Computed values

formula & system & theory & remark & result \\
\hline
amorphous Al2O3 with 7.2 OH per nm² & reaction [C2H5O]* + MoOCl4 → Cl* + [C2H5O]MoOCl3 at a full inhibitor layer of ethanol (bound by EtOH + OH* → C2H5O* + H2O; 5.4 per nm²), 1.11 nm² cell & optB88-vdW//r2SCAN+rVV10 & not checked against measurements; from a constrained structure, not a true saddle; one patch of a glass that a learned potential made; the slab has a lower form & transition-state energy referenced to the reactants at infinite separation -0.26 eV; reaction barrier from the adsorbed state 0.47 eV \\
amorphous SiO2 with 4.1 OH per nm² & reaction O-H* + Hf(MeCp)2Me(OMe) → O-Hf(MeCp)2(OMe)* + CH4 (Hf(MeCp)2Me(OMe) = methoxo(methyl)bis(methylcyclopentadienyl)hafnium) at a full inhibitor layer of trimethoxy(propyl)silane (bound by Si(nPr)(OMe)3 + H* → SiC5H13O2* + CH4O; 2.8 per nm²), 1.45 nm² cell & ωB97M-V//r2SCAN+rVV10 & not checked against measurements; a structure isn't fully relaxed; from a constrained structure, not a true saddle; one patch of a glass that a learned potential made; the slab has a lower form & transition-state energy referenced to the reactants at infinite separation 3.10 eV; reaction barrier from the adsorbed state 3.92 eV; ΔE$_{TS}$, inhibited minus uninhibited surface, each at its best site 3.71 eV \\
amorphous Si$_3$N$_4$ with 4.3×10¹⁴ cm⁻² NH$_2$ and 4.3×10¹⁴ cm⁻² NH & reaction Mo(CO)6 → Mo(CO)5* + CO at a full inhibitor layer of acetylacetone (enol) (bound by Hacac + NH2* → C5H7O2* + NH3; 3.4 per nm²), less one molecule per cell,, cell footprint 1.16 nm² & rev-vdW-DF2//r2SCAN+rVV10 & not checked against measurements; from a constrained structure, not a true saddle; its edge-sharing tetrahedra may be unusually reactive; one patch of a glass that a learned potential made; the slab has a lower form & transition-state energy referenced to the reactants at infinite separation 1.54 eV; reaction barrier from the adsorbed state 2.09 eV; ΔE$_{TS}$, inhibited minus uninhibited surface, each at its best site 0.88 eV \\
clean (110) surface of tungsten & reaction Mo(CO)6 → Mo(CO)5* + CO* at a full inhibitor layer of trimethoxy(propyl)silane (bound by Si(nPr)(OMe)3 → SiC5H13O2* + CH2O* + ½ H2; 2.0 per nm²), less one molecule per cell,, cell footprint 1.48 nm² & r2SCAN+rVV10 & not checked against measurements; from a constrained structure, not a true saddle; the reference layer relaxed to a lower form & transition-state energy referenced to the reactants at infinite separation -4.84 eV; ΔE$_{TS}$, inhibited minus uninhibited surface, each at its best site 0.76 eV \\
amorphous HfO$_2$ surface with an OH density of 6.7 nm⁻² & reaction O-H* + HfCp(NMe2)3 → O-Hf(C5H5)(NMe2)2* + HNMe2 (HfCp(NMe2)3 = (cyclopentadienyl)tris(dimethylamido)hafnium) at a full inhibitor layer of butanoic acid (bound by nPrCOOH + OH* → C4H7O2* + H2O; 5.0 per nm²), less one molecule per cell,, cell footprint 1.19 nm² & ωB97M-V//r2SCAN+rVV10 & not checked against measurements; a surface atom is drawn up, over an unknown barrier; an unconfirmed saddle; one patch of a glass that a learned potential made & transition-state energy referenced to the reactants at infinite separation 0.78 eV; reaction barrier from the adsorbed state 1.94 eV; ΔE$_{TS}$, inhibited minus uninhibited surface, each at its best site 2.58 eV \\
clean (0001) surface of ruthenium & reaction HfCp(NMe2)3 → Hf(C5H5)(NMe2)2* + NMe2* (HfCp(NMe2)3 = (cyclopentadienyl)tris(dimethylamido)hafnium) at a full inhibitor layer of (dimethylamino)trimethylsilane (bound by SiMe3(NMe2) → SiC5H14N* + ½ H2; 1.9 per nm²), cell footprint 1.57 nm² & optB88-vdW//r2SCAN+rVV10 & not checked against measurements; from a constrained structure, not a true saddle; the inhibitors move aside, over an unknown barrier & transition-state energy referenced to the reactants at infinite separation 1.41 eV; reaction barrier from the adsorbed state 1.96 eV; ΔE$_{TS}$, inhibited minus uninhibited surface, each at its best site 3.12 eV \\